## NiSi (space group Pnma), Zr on Ni's site
RPBE + defect scattering theory results
remark: not checked against measurements
residual resistivity in the dilute limit (averaged over directions): 45.0 μΩ cm per at.%

## aluminum-doped HfO2 in the polar Pca2_1 phase, Al on 6.25% of cation sites with compensating V_O on 1.56% of O sites, (111) film at 0% biaxial strain, one quasi-random Hf30Al2O63 cell
r²SCAN+rVV10 results
volume per cation site: 32.81 Å³
mean polar displacement of the anions from their fluorite sites: 0.242 Å
mean in-plane stress (positive if tensile): -0.4 GPa

## the gas-phase dissociation MoF(NH2)⁺ → Mo(NH2)⁺ + F
ωB97M-V//ωB97X-D3(BJ) results
remark: not checked against measurements
dissociation energy at 0 K: 4.64 eV

## wurtzite GaN (space group P63mc, no. 186), Ga-site Pt, charge 0, spin 3/2, about C3v symmetry, nucleus: Pt with 4 N at 2.09 to 2.10 Å, part of the defect and with the most spin
r²SCAN on HSE06 geometries results
remark: transition-metal guests' couplings missed their lab check; much of the isotropic part may be the PAW potential's error; the orbital term is left out, and may be large; in a test radical the isotropic part was over 25% off the all-electron value
isotropic ¹⁹⁵Pt hyperfine coupling a: -728 MHz

## first intermediate in the aqueous cleavage of the B-O bond of BF2-OSi(OH)3 (a cluster model of borosilicate glass) by water (helped by H3PO4), 3 further explicit waters, etchant at 1 mol/L, associative path; at this point: adduct
ωB97M-V/SMD//B3LYP-D4 results
B-O Wiberg bond order (bond to the leaving group): 0.84
intrinsic atomic orbital charge on the central B: 1.04 e
intrinsic atomic orbital charge on the leaving O: -0.91 e

## amorphous-phase InGaZnO4, 96 O atoms, defect-free, quenched sample 4
r²SCAN with semicore states results
remark: such values missed their lab check; a learned potential made the glass
mean size of the quadrupole coupling C_Q of ¹⁷O (over all): 3.66 MHz
mean size of the quadrupole coupling C_Q of ¹⁷O (over the 54 bonded to 3 metals): 4.63 MHz
mean size of the quadrupole coupling C_Q of ¹⁷O (over the 42 bonded to 4 metals): 2.41 MHz

## SiH3(NiPr2) on an otherwise clean Ru(0001) surface, coverage 0.99 per nm², intact
r²SCAN+rVV10 results
remark: at best metastable, as a reacted form is lower in r2SCAN+rVV10
net Bader charge on the adsorbate: 0.05 e
work function change on adsorption: -0.90 eV

## gaseous Sb(NMe2), name: (dimethylamido)antimony
B2GP-PLYP-D3(BJ)//ωB97X-D3(BJ) results
remark: not checked against measurements; a ground state's spin is unsure
vertical electron affinity: 0.86 eV
adiabatic electron affinity: 0.97 eV

## hydroxylated m-ZrO2(001) slab with 7.5 bridge-bonded OH per nm² of surface, surface O atom (bonded to H and 2 Zr, and to Hf of the adsorbate; 0.1 Å above the adsorbate-free surface's top heavy atom) beside the adsorbed product of the step O-H* + HfCl4 → O-HfCl3* + HCl, coverage 0.93 per nm²
PBEsol ΔSCF on r²SCAN+rVV10 geometries results
remark: its lab check passed, but had no case like this; the product may have lower forms
core-level O 1s binding energy (from the vacuum level of the adsorbate-free surface, calibrated to one measured line): 537.22 eV
core-level O 1s binding-energy shift (relative to the substrate's own line): 2.09 eV

## GaAs (F-43m) with Be on 6.25% of the Ga sites (1.4×10²¹ cm⁻³), periodic array of neutral dopants, at the undoped r2SCAN lattice, no spin-orbit coupling
HSE06 on r²SCAN geometries results
remark: not checked against measurements
shift of the valence band edge on doping (aligned at the host's cores): 0.114 eV
spectral weight kept by the valence band edge: 99 %
share of the valence band edge on Be: 1.1 %
shift of the conduction band edge on doping (aligned at the host's cores): 0.145 eV
spectral weight kept by the conduction band edge: 98 %
share of the conduction band edge on Be: 1.4 %

## In–O bond rupture by aqueous HCl attack on indium silicate modeled as the [In(OH)3–OSi(OH)3]⁻ cluster, 3 further explicit waters, etchant at 1 mol/L, its parts already together, a path on which the metal first binds the new group
PBE0-D3(BJ)/SMD//B3LYP-D4 results
remark: this method missed its lab check; includes the metal's uptake of water; the metal may hold too few waters; forms with a further bridge, which can be much lower, were left out
Gibbs energy of the product complex relative to the separated reactants (25 °C): -56.9 kJ/mol

## surface reaction Rh(CH2CHCH2)_ads → Rh(CH2CHCH)_ads + H_ads on RhAl(110), Al/Rh termination
rev-vdW-DF2 results
remark: this method missed its lab check
activation barrier from the adsorbed reactant: 0.71 eV